Calculated properties

compound & system & theory & remark & formation energy from the neutral site as built (charge 0) [eV] \\
\hline
a regular Si atom (as a self-trapping site) near the interface of amorphous SiO2 on amorphous InGaZnO4 (model 2) & 5.5 Å into the amorphous SiO2 from interface 1, at a site bonded to 4 O, Fermi level at the VBM of amorphous InGaZnO4 & HSE06 & one site in one model; not checked against measurements & 0.00 \\
intact Si–Si bond near the interface between SiO$_{2}$ and relaxed Si$_{0.75}$Ge$_{0.25}$(001) & 0.5 Å into the Si0.75Ge0.25 from interface 1, at a site bonded to 1 Ge + 1 O + 2 Si, Fermi level at the VBM of Si0.75Ge0.25 & r²SCAN & one site in one model; not checked against measurements & 0.00 \\
regular N atom (as a self-trapping site) near the interface of SiO2 on Si3N4 & 6.2 Å into the amorphous Si3N4 from interface 2, at a site bonded to 3 Si, Fermi level at the VBM of amorphous Si3N4 & r²SCAN & one site in one model; not checked against measurements & 0.00 \\